## 3C-GaP, defect pair of S on the P site and S on the P site, charge +1, spin 1/2, about C2v symmetry, nucleus: P with 4 Ga at 2.35 to 2.36 Å, 9.7 Å from the atom with the most spin, mean of 4 alike
DD-PBE0 on HSE06 geometries results
remark: this charge is never the stable one; the isotropic part lacks core polarization
isotropic ³¹P hyperfine coupling a: 9.44 MHz
axial ³¹P hyperfine coupling b (A∥ = a + 2b): 0.22 MHz